1. CoNi<sub>2</sub>Al<sub>4</sub> [P4/mmm]: r2SCAN largest atomic moment 0.94 μB, magnetisation 0.13 T, size of the spin polarisation at Fermi level 14 %, lead of parallel spins over the best other order 5.2 meV per magnetic atom
2. Cs<sub>2</sub>ZrO<sub>3</sub> [Cmcm]: r2SCAN density 5.15 g/cm³, energy above competing phases -79 meV/atom, cohesive energy 5.26 eV/atom; vs measured: density 5.2 g/cm³ (orthorhombic, theoretical (X-ray) density)